Calculated properties

formula; case; theory; remark; outward E_kin of CuBr after escape (estimate for 5.127 eV recoil) [eV]; outward E_kin of CuBr after escape (estimate for 7.073 eV recoil) [eV]
pristine Cu(111) after an uptake of 4.6 Br atoms nm⁻²; recoil ejection of CuBr from the surface, kick along the outward normal to the group CuBr as a whole with ligands that it shared with its neighbours, which has 9 Cu-Cu and 2 Br-Cu bonds to the surface and whose Cu lies 2.02 Å below the highest atom, 0.66 nm² cell at 0 K; r2SCAN molecular dynamics; not checked against measurements; 0.03; 2.14